| Crystal | Symmetry | Case | Theory | Bulk modulus [GPa] |
|---|---|---|---|---|
| In4AgNi | P4/mbm, tetragonal | 2 + 2 superlattice | SevenNet-0 (machine-learned potential) | 59 |
| GaPdZr | P6_3/mmc, hexagonal | - | r2SCAN | 139 |